We ran LC-ωPBE on Ga$_6$NP$_4$As (P3m1) and found that its calculated lowest direct band-gap energy E$_{dir}$ is 4.706 eV.
When NaCdSb (P4/nmm) (with the lattice vectors of NaMgSb) is calculated with r2SCAN+rVV10, the calculated lowest direct band-gap energy E$_{dir}$ is 0.404 eV.
We ran HSE on ordered Al$_{0.5}$In$_{1.5}$O$_3$ (R3) and found that its calculated lowest direct band-gap energy E$_{dir}$ is 3.498 eV.
We ran GW (G0W0 from PBE) on B1 barium telluride (at 1 GPa) and found that its calculated lowest direct band-gap energy E$_{dir}$ is 2.772 eV.